InGaAl₄P₆ in C222, +1.5% uniaxial strain along [010]; SevenNet-l3i5 (machine-learned potential); E_strained − E_unstrained 1.069 meV/atom; uniaxial stress (+ tensile, − compressive) 1.068 GPa
1T-PtSe₂ in P3̄m1; MS2 (remark: doubtful); density of states N(E) averaged over approximately E_F ± 0.2 eV 0.179 states/eV per atom; mean magnitude of the group velocity on the Fermi surface 3.758 10⁵ m/s
Sn₂Ge₂SeTe₃ in Cm, +0.75% uniaxial strain along [001]; DFT (PBE) (remark: doubtful: the gap is so narrow that the bands may be inverted); electron band mass 0.18 mₑ
HfCrCN in P3m1; DFT (PBEsol); density of states N(E) averaged over approximately E_F ± 0.2 eV 0.404 states/eV per atom; mean magnitude of the group velocity on the Fermi surface 3.118 10⁵ m/s
GeInSbSe₄ in R3m, on the lattice of GeBiSbSe4; PBE+D3(BJ); density of states N(E) averaged over approximately E_F ± 0.2 eV 0.370 states/eV per atom
Ga3AlAs4 in Pm, -1% biaxial strain in the (001) plane; DFT (PBEsol); atomic volume 22.6 Å^3/atom
SnS2 in Fd-3m, +1% biaxial strain in the (001) plane; CHGNet 0.3.0 (machine-learned potential); atomic volume 25.0 Å^3/atom
Zn₂SSe in R3m, +2.4% uniaxial strain along [0001]; DFT (PBEsol); minimum optical phonon frequency ω_min at the Γ point (imaginary modes negative) 62.06 1/cm
ZrWSe₂Te₂ in P3m1; DFT (r2SCAN) (remark: doubtful); density of states N(E) averaged over approximately E_F ± 0.4 eV 0.475 states/eV per atom
TiAl3O6 in R3; SevenNet-l3i5 (machine-learned potential); c44 101.5 GPa; ν (Hill average) 0.293; longitudinal acoustic velocity (polycrystalline average) 9.544 km s⁻¹; transverse wave speed c_T in a polycrystalline solid 5.165 km s⁻¹; Debye temperature derived from elastic moduli 816.6 K
Rb₂Ba₃Sr₃ in R3m; DFT (PBE); density 2.697 g cm⁻³; average distance from each atom to its closest neighbor 4.364 Å; lattice constant a 7.167 Å; unit-cell parameter c 35.12 Å; average distance from the Rb site to its 8 nearest neighbors 4.389 Å
Ga₅As₃Sb₂ in R3m, at 4 GPa; DFT (PBE); lattice constant a 4.109 Å; unit-cell parameter c 50.39 Å; density 5.523 g cm⁻³; average distance from each atom to its closest neighbor 2.475 Å; distance from arsenic to the closest atom in its first coordination shell 2.434 Å; longest As–X distance (X = first-shell neighbor) 2.491 Å